Q: What does r2SCAN meta-GGA give for Cs2Ba2TiNb2O10 in Amm2?
A: The formation energy is -3.00 eV/atom.

Task: estimate the r2SCAN meta-GGA result for In9Ni4Nd11 in Cmmm.
Answer: formation energy -0.58 eV/atom

Q: What does r2SCAN+rVV10 give for ZrY6CaON7 in P4/mmm?
A: The formation energy is -2.17 eV/atom.

Task: estimate the r2SCAN meta-GGA result for Pd2LiO4 in I41/amd.
Answer: formation energy -0.85 eV/atom

Task: estimate the r2SCAN meta-GGA result for V2B5 in C2/m (spin polarization neglected).
Answer: formation energy -0.63 eV/atom

Task: estimate the r2SCAN+rVV10 result for Hg2AgCsSi2Te6 in P-1.
Answer: formation energy -0.29 eV/atom

Task: estimate the r2SCAN meta-GGA result for InPtFe6N in I-4m2.
Answer: formation energy 0.01 eV/atom

Task: estimate the r2SCAN meta-GGA result for ScReC2 in P63/mmc.
Answer: formation energy -0.45 eV/atom